Simulation summary

amorphous In-Zn oxide (In:Zn = 1:3), Zn atom (bonded to 4 O at 1.94 to 2.04 Å), defect-free, quenched sample 7
functional: HSE06 on r2SCAN geometries
remark: such values missed their lab check; a learned potential made the glass
quadrupole coupling C_Q of ⁶⁷Zn: 18.3 MHz

bixbyite indium oxide, aluminum incorporated on the indium sublattice complexed with molybdenum incorporated on the indium sublattice, charge +2, spin 1/2, on the In site with 6 O at a mean 2.18 Å and the In site with 6 O at a mean 2.19 Å, about C1 symmetry, nucleus: O with 1 Mo at 1.94 Å and 3 In at 2.28 to 2.38 Å, 1.94 Å from the atom with the most spin
functional: PBEsol on HSE06 geometries
isotropic ¹⁷O hyperfine coupling a: -5.66 MHz
axial ¹⁷O hyperfine coupling b (A∥ = a + 2b): -6.27 MHz
quadrupole coupling eQVzz/h of ¹⁷O: 1.90 MHz
net spin on the atom (in its Voronoi cell): 0.045 electrons

ligand-exchange pathway from WO(CH₃)₂F₂ + Al(CH₃)₃ to WO(CH₃)₃F + Al(CH₃)₂F in the gas phase
functional: PW6B95-D3(BJ)//ωB97X-D3(BJ)
remark: not checked against measurements
reaction enthalpy at 298 K: -56.7 kJ/mol

HfZrO4 (Pc), Au on Hf's site, net spin 1 μB at charge -4 and 0 μB at charge -5, in a metastable form at charge -4
functional: DFT-r2SCAN
remark: one charge is never the lowest (negative U); it has rearranged away from the named sites; an unsure charge correction; the host also self-traps holes; such energies were too low in their lab check
vertical emission energy if radiative (hole capture at charge -5): 1.82 eV
vertical photoionization energy (hole release from charge -4): 3.87 eV